DFT results

Crystal; System; Method; Remark; Result
atomic H adsorbed on Al/Sc-terminated Al3Sc(111) precovered with 8.6 Cl per nm²; 1.16 nm² cell; rev-vdW-DF2; -; "total net Bader charge summed over the adsorbate atoms -0.79 e; work-function difference between the surface with and without the adsorbate 0.00 eV; highest unscaled harmonic adsorbate frequency ω_max 1301 cm^-1"
AlMe2Cl adsorbed on bare rutile GeO2(110); molecularly adsorbed at 0.93 per nm²; r2SCAN+rVV10; at best metastable, as a reacted form is lower in r2SCAN+rVV10; "q_ads (Bader, net) 0.24 e; vacuum energy level shift on adsorption -0.11 eV"
MeCHO adsorbed on bare W(110); coverage 0.88 per nm², intact; r2SCAN+rVV10; -; "q_ads (Bader, net) -1.07 e; ΔΦ_ads -0.46 eV"
N,N'-diisopropylacetamidine adsorbed on bare Cu(111); molecularly adsorbed at 0.67 per nm²; r2SCAN+rVV10; -; "q_ads (Bader, net) 0.07 e; ΔΦ_ads -1.50 eV"
SiI adsorbed on C49 TiSi₂(021) with Si termination (a < c < b setting); -; rev-vdW-DF2; -; "total net Bader charge summed over the adsorbate atoms -0.28 e; ΔΦ upon adsorption (1 adsorbate per 1.36 nm²) 0.01 eV; highest unscaled harmonic adsorbate frequency ω_max 370 cm^-1"
cyclo[CH(SiI)CHCHCHCH]* on Si-terminated Mo₃Si(110); -; rev-vdW-DF2; -; "total net Bader charge summed over the adsorbate atoms -1.46 e; ΔΦ upon adsorption (1 adsorbate per 1.35 nm²) -0.16 eV; highest unscaled harmonic adsorbate frequency ω_max 3005 cm^-1"
CH2OH adsorbed on Rh(111) precovered with 7.0 Cl per nm²; 1.01 nm² cell; rev-vdW-DF2; -; "total net Bader charge summed over the adsorbate atoms 0.02 e; work-function difference between the surface with and without the adsorbate 0.01 eV; highest unscaled harmonic adsorbate frequency ω_max 3088 cm^-1"
CH3CHCH3 adsorbed on Si-terminated tetragonal WSi2(112); -; rev-vdW-DF2; -; "total net Bader charge summed over the adsorbate atoms -0.60 e; ΔΦ upon adsorption (1 adsorbate per 1.24 nm²) -0.22 eV; highest unscaled harmonic adsorbate frequency ω_max 2987 cm^-1"
SiH₂N(C(CH₃)(NCH(CH₃)₂))(CH(CH₃)₂)* on Co(0001); -; rev-vdW-DF2; -; "total net Bader charge summed over the adsorbate atoms -0.03 e; ΔΦ upon adsorption (1 adsorbate per 1.33 nm²) -1.40 eV; highest unscaled harmonic adsorbate frequency ω_max 3106 cm^-1"
adsorbed MoO₂(CH₃)Cl on Mo(110); -; rev-vdW-DF2; -; "total net Bader charge summed over the adsorbate atoms -2.35 e; ΔΦ upon adsorption (1 adsorbate per 1.12 nm²) -0.45 eV; highest unscaled harmonic adsorbate frequency ω_max 3008 cm^-1"
NH₂ adsorbed on α-cristobalite SiO₂(101) with 2.4 –OSi(CH3)3 and 2.4 –OH per nm²; molecularly adsorbed at 0.61 per nm²; r2SCAN+rVV10; "one of several forms of this termination; at best metastable, as a reacted form is lower in r2SCAN+rVV10"; "q_ads (Bader, net) 0.04 e; vacuum energy level shift on adsorption -0.19 eV; size of the Hirshfeld-partitioned spin moment on the adsorbed species 0.94 Bohr magnetons"
SiBrI bound to the Si-terminated (210) face of HfSi (unit cell with b < c < a); -; rev-vdW-DF2; -; "total net Bader charge summed over the adsorbate atoms -0.68 e; ΔΦ upon adsorption (1 adsorbate per 1.07 nm²) 0.10 eV; highest unscaled harmonic adsorbate frequency ω_max 303 cm^-1"